Simulation summary

| Crystal | Case | Method | Remark | Result |
|---|---|---|---|---|
| otherwise H-passivated Si(001)-2×1 surface | reaction NH3(g) → NH2* + H* (dissociative adsorption) at neighbouring atoms of two dimers in one row (bare Si and bare Si), surface cell area 2.36 nm² | transition-state theory on ωB97M-V//r²SCAN+rVV10 | r2SCAN+rVV10 missed its lab check on barriers | log₁₀ of the first-order rate constant for reaction from the adsorbed state, in s⁻¹, at 400 °C 9.1; log₁₀ of the first-order rate constant for reaction from the adsorbed state, in s⁻¹, at 600 °C 9.9; log₁₀ of the first-order rate constant for reaction from the adsorbed state, in s⁻¹, at 800 °C 10.4; log₁₀ of the first-order rate constant for reaction from the adsorbed state, in s⁻¹, at 1000 °C 10.8 |
| amorphous Si3N4 | reaction Si-N + H2S → Si-SH + H-N of one molecule with one Si-N bond, at one 1.65 Å bond picked as typical, with the attacked Si bonded to 4 N, and the leaving N to 2 Si at an angle of 129° to the bond, at the transition state | r²SCAN+rVV10 | a learned potential made the glass; other bonds change too; the highest of 2 saddles; the attacked bond doesn't fully break; the search may have missed a lower form | Bader effective charge of the Si being attacked 3.12 e; Bader charge q(N) of the leaving atom -2.20 e; net atomic charge of the molecule's S from Bader analysis -0.25 e; net Bader charge on the transferring H -0.01 e |
| bare Co(0001) versus methylated amorphous SiO2 (a model of SiOCH), with 2.8 Si-CH3 and 1.4 OH per nm² | initial uptake of bis(ethylcyclopentadienyl)ruthenium after the inhibitor aniline (100 Pa; a layer with a one-molecule gap in each cell wherever it stays), precursor at 10 Pa | transition-state theory on optB88-vdW//r²SCAN+rVV10 (no better than guessing on published processes) | r2SCAN+rVV10 missed its lab check on sticking probabilities; first steps on ideal surfaces, not a film's selectivity; one patch of a glass that a learned potential made; the slab may have a lower form; this approach missed its lab check on selectivity; uptake on Co(0001) may be too high; uptake on SiOCH is rough | log10 of the uptake rate ratio of Co(0001) to SiOCH at 250 °C 14.7; log10 of the uptake rate ratio of Co(0001) to SiOCH at 350 °C 12.3 |
| gas-phase dissociative electron attachment e⁻ + W(CO)4(CNMe) → W(CO)4⁻ + CNMe | CNMe: methyl isocyanide | r²SCAN-D4//ωB97X-D3(BJ) | not checked against measurements | thermochemical reaction threshold ΔE(0 K) 0.12 eV |